Task: estimate the r²SCAN molecular dynamics result for the recoil ejection of Cl from the surface of 1L MoS₂ + 2.9 Cl nm⁻² (1.40 nm² slab at 0 K, outermost Cl with 1 bond to substrate Mo, launched at 3.439 eV along the outward normal, single run).
Answer: maximum restoring force on the Cl atom 2.17 eV/Å, upward displacement of the Cl atom at maximum force 0.57 Å, polar emission angle as the Cl comes clear of the surface 22 °, E∥ of Cl as it clears the surface 0.08 eV, kinetic energy of the substrate when Cl clears the surface 0.34 eV and max. displacement in the slab as the Cl gets clear 0.30 Å